{"compound": "AlCaInSe4", "space_group": "I-4, tetragonal", "system": "+1% (100) biaxial strain", "method": "HSE", "electron effective mass [m_0]": 0.29}